DD-RSH-CAM + a hydrogenic model with r2SCAN's band mass predicts that an Asᵢ center in β-MoSi₂ (P6₂22) (remark: an unsure finite-size correction; a lower state may be missing; this method missed its lab check) has a transition level ε(0/−) measured from the VBM of 0.00 eV and a transition level ε(0/−) measured down from the CBM of 0.36 eV. r2SCAN with HSE06 band edges gives a Ce_Si center in Si (remark: not converged with the cell's size; a charge may not be stable; not checked against measurements) a zero-phonon transition energy for hole capture by the q = 0 defect of 0.66 eV.